First-principles data

a-SiO2 (4.1 OH/nm²), reaction O-[C5H13O2Si]* + HfCl4 → O-HfCl3* + [C5H13O2Si]Cl at a full inhibitor layer of trimethoxy(propyl)silane (bound by Si(nPr)(OMe)3 + H* → SiC5H13O2* + CH4O; 2.8 per nm²), less one molecule per cell,, A = 1.45 nm² per cell by HSE06-D3(BJ)//r2SCAN+rVV10 (remark: not checked against measurements; an unconfirmed saddle; one patch of a glass that a learned potential made; the slab has a lower form) → transition-state energy (relative to the separated reactants) 0.89 eV, activation barrier (from the adsorbed state) 2.24 eV